DFT results

a slab model of the orthorhombic Pca21 Hf0.5Zr0.5O2 (001) surface (free-standing, 6 cation layers) (each surface loses 1 O per 26 Å² cell and gains 2 Cl per atom lost, polar direction c, Hf and Zr ordered in alternate layers, face polarities refer to the film as cut) was studied in PBEsol on r2SCAN+rVV10 geometries (remark: not checked against measurements; the film left that phase as it relaxed, and what it became depends on the search; rough, as the bare film leaves this phase), where its reaction energy ΔEr of the pristine film with HCl, releasing H2O, per O replaced by 2 Cl (negative if favourable) equals -0.743 eV. Within PBEsol on r2SCAN+rVV10 geometries, a free-standing (101) film of 8 cation layers cut from polar orthorhombic (Pca21) ZrO2 (polar axis c, in-plane lattice relaxed, with areas as cut, with 1 × (OH⁻ added on the positive face and H⁺ added on the negative face) per 37 Å² cell) (remark: not checked against measurements; rough, as the bare film leaves this phase) is found to have a ΔE_rxn per pair of charges added to the faces (clean-slab reference, H2O consumed, exothermic if negative) of -2.169 eV.